{"formula": "orthorhombic FeGaSi2", "sg": "Cmcm", "xc": "SevenNet-0 (machine-learned potential)", "G_VRH [GPa]": 40.19, "Young's modulus (Voigt–Reuss–Hill average) [GPa]": 111.0, "polycrystalline Poisson's ratio ν (Hill average)": 0.381, "longitudinal acoustic velocity (polycrystalline average) [km s⁻¹]": 6.053, "isotropic aggregate VS [km s⁻¹]": 2.656, "θD^el [K]": 377.4}
{"formula": "triclinic CS2Sc4Se", "sg": "P-1", "xc": "PET-OMAD-S (machine-learned potential)", "G_VRH [GPa]": 72.84, "Young's modulus (Voigt–Reuss–Hill average) [GPa]": 178.8, "highest phonon frequency at q = 0 for the cell used in the calculation [cm⁻¹]": 479.8, "relative energy E_rel (reference: Cmmm ordering) [meV/atom]": 28.57, "polycrystalline Poisson's ratio ν (Hill average)": 0.228, "longitudinal acoustic velocity (polycrystalline average) [km s⁻¹]": 7.012}
{"formula": "YGaN2", "sg": "P3m1", "xc": "PET-OMAD-S (machine-learned potential)", "G_VRH [GPa]": 38.64, "Young's modulus (Voigt–Reuss–Hill average) [GPa]": 105.5, "elastic stiffness coefficient c11 [GPa]": 185.2, "elastic stiffness coefficient c12 [GPa]": 87.03, "elastic stiffness coefficient c13 [GPa]": 109.2, "elastic stiffness coefficient c33 [GPa]": 194.6}
{"formula": "hexagonal ordered YTe0.5S0.5", "sg": "P63/mmc", "xc": "PET-MAD-S 1.6 (machine-learned potential)", "G_VRH [GPa]": 42.88, "Young's modulus (Voigt–Reuss–Hill average) [GPa]": 107.0, "elastic stiffness coefficient c11 [GPa]": 113.6, "elastic stiffness coefficient c12 [GPa]": 43.01, "elastic stiffness coefficient c13 [GPa]": 51.30, "elastic stiffness coefficient c33 [GPa]": 119.6}
{"formula": "rhombohedral KRhSe2", "sg": "R-3m", "xc": "PET-OMat-S (machine-learned potential)", "G_VRH [GPa]": 28.45, "Young's modulus (Voigt–Reuss–Hill average) [GPa]": 71.85, "elastic stiffness coefficient c11 [GPa]": 113.7, "elastic stiffness coefficient c12 [GPa]": 30.77, "elastic stiffness coefficient c13 [GPa]": 30.16, "elastic stiffness coefficient c33 [GPa]": 62.55}
{"formula": "hexagonal N2WZn", "sg": "P63mc", "xc": "MACE-MPA-0 (machine-learned potential)", "G_VRH [GPa]": 81.17, "Young's modulus (Voigt–Reuss–Hill average) [GPa]": 218.8, "elastic stiffness coefficient c11 [GPa]": 403.1, "elastic stiffness coefficient c12 [GPa]": 183.7, "elastic stiffness coefficient c13 [GPa]": 121.1, "elastic stiffness coefficient c33 [GPa]": 496.6}
{"formula": "tetragonal AlGePt5", "sg": "P4/mmm", "case": "on the lattice of Pt5InGe", "xc": "PET-OMAD-S (machine-learned potential)", "G_VRH [GPa]": 62.76, "Young's modulus (Voigt–Reuss–Hill average) [GPa]": 167.1, "elastic stiffness coefficient c11 [GPa]": 227.8, "elastic stiffness coefficient c12 [GPa]": 139.1, "elastic stiffness coefficient c13 [GPa]": 131.0, "elastic stiffness coefficient c33 [GPa]": 225.5}
{"formula": "tetragonal InPt6Ti", "sg": "P4/mmm", "xc": "PET-MAD-S 1.6 (machine-learned potential)", "G_VRH [GPa]": 77.90, "Young's modulus (Voigt–Reuss–Hill average) [GPa]": 204.2, "elastic stiffness coefficient c11 [GPa]": 270.9, "elastic stiffness coefficient c12 [GPa]": 134.8, "elastic stiffness coefficient c13 [GPa]": 134.7, "elastic stiffness coefficient c33 [GPa]": 265.6}